When Y3Pd3Ga (C2/m) is calculated with r2SCAN meta-GGA, the per-atom electron population of the occupied Y(4d) states is 1.9, the yttrium 4d band centre (filled states only, Fermi level at zero) is -2.20 eV, the per-atom electron population of the occupied Pd(4d) states is 9.3, the palladium 4d band centre (filled states only, Fermi level at zero) is -3.43 eV, the per-atom electron population of the occupied Ga(4s) states is 1.2 and the gallium 4s band centre (filled states only, Fermi level at zero) is -6.74 eV.
When Y2MnIr3P4 (P-4m2) is calculated with r2SCAN meta-GGA, the per-atom electron population of the occupied Y(4d) states is 2.2, the yttrium 4d band centre (filled states only, Fermi level at zero) is -3.20 eV, the per-atom electron population of the occupied Mn(3d) states is 5.7, the manganese 3d band centre (filled states only, Fermi level at zero) is -2.94 eV, the per-atom electron population of the occupied Ir(5d) states is 7.9 and the iridium 5d band centre (filled states only, Fermi level at zero) is -3.84 eV.
When Ti$_{5}$Ni$_{4}$Ru (P4/mmm, No. 123) is calculated with r2SCAN meta-GGA, the per-atom electron population of the occupied Ti(3d) states is 2.9, the titanium 3d band centre (filled states only, Fermi level at zero) is -2.42 eV, the per-atom electron population of the occupied Ni(3d) states is 8.8, the nickel 3d band centre (filled states only, Fermi level at zero) is -2.54 eV, the per-atom electron population of the occupied Ru(4d) states is 7.4 and the ruthenium 4d band centre (filled states only, Fermi level at zero) is -3.21 eV.
When In$_{8}$GaBi$_{6}$ (R$\bar{3}$, No. 148) is calculated with r2SCAN+rVV10, the per-atom electron population of the occupied Bi(6s) states is 1.7, the bismuth 6s band centre (filled states only, Fermi level at zero) is -10.89 eV, the per-atom electron population of the occupied Bi(6p) states is 3.2 and the bismuth 6p band centre (filled states only, Fermi level at zero) is -2.97 eV.
When Ba2AgO (P21/c) is calculated with r2SCAN+rVV10, the per-atom electron population of the occupied Ba(5p) states is 5.9, the barium 5p band centre (filled states only, Fermi level at zero) is -14.06 eV, the per-atom electron population of the occupied Ag(4d) states is 9.9, the silver 4d band centre (filled states only, Fermi level at zero) is -4.83 eV, the per-atom electron population of the occupied O(2p) states is 5.3 and the oxygen 2p band centre (filled states only, Fermi level at zero) is -3.83 eV.
When C$_{12}$H$_{11}$BrN$_{2}$O (P$\bar{1}$, No. 2) is calculated with r2SCAN+rVV10, the per-atom electron population of the occupied C(2p) states is 2.8, the barycentre of the filled part of the C 2p band referenced to the valence band edge E$_{v}$ is -5.08 eV, the per-atom electron population of the occupied H(1s) states is 0.7, the barycentre of the filled part of the H 1s band referenced to the valence band edge E$_{v}$ is -5.52 eV, the per-atom electron population of the occupied O(2p) states is 4.0 and the barycentre of the filled part of the O 2p band referenced to the valence band edge E$_{v}$ is -5.33 eV.
We ran r2SCAN meta-GGA on Cm2GeMoO8 (I-4) and found that its per-atom electron population of the occupied Ge(4p) states is 1.0, its barycentre of the filled part of the Ge 4p band referenced to the valence band edge E$_{v}$ is -3.76 eV, its per-atom electron population of the occupied Mo(4d) states is 3.4, its barycentre of the filled part of the Mo 4d band referenced to the valence band edge E$_{v}$ is -5.33 eV, its per-atom electron population of the occupied O(2p) states is 4.8 and its barycentre of the filled part of the O 2p band referenced to the valence band edge E$_{v}$ is -2.88 eV.
We ran r2SCAN+rVV10 on LaHP$_{2}$O$_{7}$·3H$_{2}$O (Aea2, No. 41) and found that its per-atom electron population of the occupied La(5d) states is 1.1, its barycentre of the filled part of the La 5d band referenced to the valence band edge E$_{v}$ is -3.20 eV, its per-atom electron population of the occupied La(4f) states is 0.2, its barycentre of the filled part of the La 4f band referenced to the valence band edge E$_{v}$ is -2.12 eV, its per-atom electron population of the occupied H(1s) states is 0.4 and its barycentre of the filled part of the H 1s band referenced to the valence band edge E$_{v}$ is -6.49 eV.
We ran r2SCAN+rVV10 on Rb$_{2}$ThPuS$_{4}$ (P2/m, No. 10) and found that its per-atom electron population of the occupied Rb(4p) states is 6.0, its rubidium 4p band centre (filled states only, Fermi level at zero) is -12.72 eV, its per-atom electron population of the occupied Th(6d) states is 2.3, its per-atom electron population of the occupied Th(5f) states is 0.6, its thorium 5f band centre (filled states only, Fermi level at zero) is -3.50 eV and its per-atom electron population of the occupied Pu(6d) states is 1.8.
We ran r2SCAN meta-GGA on Sc$_{2}$Co$_{2}$Ge$_{2}$C (C2/m, No. 12) and found that its per-atom electron population of the occupied Ge(4p) states is 3.1, its germanium 4p band centre (filled states only, Fermi level at zero) is -3.63 eV, its per-atom electron population of the occupied C(2p) states is 3.3 and its carbon 2p band centre (filled states only, Fermi level at zero) is -4.53 eV.
We ran r2SCAN meta-GGA on Mg$_{5}$MnAu$_{6}$ (Immm, No. 71) and found that its per-atom electron population of the occupied Mn(3d) states is 5.5, its manganese 3d band centre (filled states only, Fermi level at zero) is -3.60 eV, its per-atom electron population of the occupied Au(5d) states is 9.8 and its gold 5d band centre (filled states only, Fermi level at zero) is -5.09 eV.
We ran r2SCAN+rVV10 on Cs$_{2}$PbGeBr$_{6}$ (Fm$\bar{3}$m, No. 225) and found that its per-atom electron population of the occupied Cs(5p) states is 6.0, its barycentre of the filled part of the Cs 5p band referenced to the valence band edge E$_{v}$ is -8.70 eV, its per-atom electron population of the occupied Pb(6s) states is 1.9, its barycentre of the filled part of the Pb 6s band referenced to the valence band edge E$_{v}$ is -7.83 eV, its per-atom electron population of the occupied Pb(6p) states is 1.5 and its per-atom electron population of the occupied Ge(4s) states is 1.9.
When Bi3InSe6 (Cmc21) is calculated with r2SCAN+rVV10, the per-atom electron population of the occupied Se(4p) states is 4.6 and the barycentre of the filled part of the Se 4p band referenced to the valence band edge E$_{v}$ is -1.93 eV.
We ran r2SCAN+rVV10 on SnF$_{2}$ (P$\bar{3}$m1, No. 164) and found that its per-atom electron population of the occupied Sn(5s) states is 1.7, its barycentre of the filled part of the Sn 5s band referenced to the valence band edge E$_{v}$ is -3.45 eV, its per-atom electron population of the occupied Sn(5p) states is 0.8, its barycentre of the filled part of the Sn 5p band referenced to the valence band edge E$_{v}$ is -3.89 eV, its per-atom electron population of the occupied F(2p) states is 5.6 and its barycentre of the filled part of the F 2p band referenced to the valence band edge E$_{v}$ is -4.13 eV.
When Sr$_{2}$GeF$_{8}$ (C2/m, No. 12) is calculated with r2SCAN meta-GGA, the per-atom electron population of the occupied Ge(4s) states is 0.5, the barycentre of the filled part of the Ge 4s band referenced to the valence band edge E$_{v}$ is -7.25 eV, the per-atom electron population of the occupied Ge(4p) states is 0.7, the barycentre of the filled part of the Ge 4p band referenced to the valence band edge E$_{v}$ is -4.55 eV, the per-atom electron population of the occupied F(2p) states is 5.7 and the barycentre of the filled part of the F 2p band referenced to the valence band edge E$_{v}$ is -1.90 eV.
We ran r2SCAN+rVV10 on Rb$_{2}$TcBrCl$_{5}$ (I4mm, No. 107) and found that its per-atom electron population of the occupied Cl(3p) states is 5.5 and its barycentre of the filled part of the Cl 3p band referenced to the valence band edge E$_{v}$ is -2.07 eV.